tetragonal YbPdP in No. 109 / r2SCAN / N_5d(E_F) of Yb in states/(eV·Yb atom): 0.18 / N_4f(E_F) of Yb in states/(eV·Yb atom): 2.72 / N_4d(E_F) of Pd in states/(eV·Pd atom): 0.18 / N_3p(E_F) of P in states/(eV·P atom): 0.28
orthorhombic BiInO4 in No. 65 / r2SCAN / interband absorption edge: 0.75 eV / solar absorptance of an opaque sample: 81 % / T_lum (film thickness 10 nm): 75 % / spectral width of the indefinite-permittivity range: 0.00 eV / average interband dielectric loss factor ε″ over the 800–2500 nm band: 1.3
orthorhombic CsRb2AlAs2 in No. 72 / r2SCAN+rVV10 / calculated direct gap E_g^dir: 0.65 eV
orthorhombic Mg14GaSb in No. 38 / r2SCAN / Bader partial charge averaged over Ga sites: -1.79 e / Bader partial charge averaged over Sb sites: -2.36 e